Q: What does transition-state theory on HSE06-D3(BJ)//r2SCAN+rVV10 give for the reaction SiHCl3(g) → SiHCl2* + Cl* (dissociative adsorption) at neighbouring atoms of two dimers in one row (bare Si and bare Si) on Si(001)-(2×1) with all other surface sites capped by H (2.36 nm² surface cell) (remark: r2SCAN+rVV10 missed its lab check on barriers)?
A: The log10 of the rate constant of crossing the barrier in s⁻¹ (from the adsorbed state, 800 °C) is 10.5 and the log10 of the rate constant of crossing the barrier in s⁻¹ (from the adsorbed state, 1000 °C) is 10.8.

Task: estimate the transition-state theory on RPBE//r2SCAN+rVV10 result for the reaction H* + H* → H2(g) (recombinative desorption) at neighbouring atoms of two dimers in one row (Si-H and Ge-H) on H-covered Si<sub>0.5</sub>Ge<sub>0.5</sub>(001)-(2×1) under −2.0% epitaxial strain, commensurate with Si (2.36 nm² surface cell) (remark: r2SCAN+rVV10 missed its lab check on barriers; one random arrangement of the alloy).
Answer: log10 of the rate constant of crossing the barrier in s⁻¹ (400 °C) 1.5, log10 of the rate constant of crossing the barrier in s⁻¹ (600 °C) 4.5, log10 of the rate constant of crossing the barrier in s⁻¹ (800 °C) 6.3 and log10 of the rate constant of crossing the barrier in s⁻¹ (1000 °C) 7.6

Q: What does transition-state theory on HSE06-D3(BJ)//r2SCAN+rVV10 give for the reaction O-SiMe3* + H2O2 → O-SiMe2(OMe)* + H2O (oxidant's insertion; following O-H* + SiMe3(NMe2) → O-SiMe3* + HNMe2; the grafted Si is bonded to one O of the surface) on α-cristobalite SiO2(101) with 4.9 single silanols per nm² (1.63 nm² cell) (remark: not checked against measurements)?
A: The log10 of the rate constant of crossing the barrier in s⁻¹ (from the adsorbed state, 300 °C) is -4.5 and the log10 of the rate constant of crossing the barrier in s⁻¹ (from the adsorbed state, 400 °C) is -2.1.